DFT results

According to r2SCAN+rVV10, the band of the O-H stretch of OH bonded to Zr (one mode per cell) at the reacting site after the step Zr-O-H* + Hf(NMe2)4 → Zr-O-Hf(NMe2)3* + HNMe2 (earlier: ZrCl4 binds at O-H and loses Cl as HCl, then H2O replaces the grafted group's Cl with OH, releasing HCl (three times)) on low-cristobalite SiO2(101) (single-silanol coverage: 4.9 nm⁻²) (in-plane cell area of 1.6 nm²) (remark: not checked against measurements; the product may have lower forms) has a surface-normal component of the infrared intensity per cell of 13 km/mol.

At the rev-vdW-DF2 level, the band of the Ge-H stretch of GeH bonded to three Si (one mode per cell) at the reacting site after the step NH3(g) → NH2* + H* (at neighbouring atoms of two dimers in one row (bare Ge and bare Ge)) on adsorbate-free Si(001)-(2x1) (in-plane cell area of 2.4 nm²) (remark: not checked against measurements; the product may have lower forms) shows a surface-normal component of the infrared intensity per cell of 15 km/mol.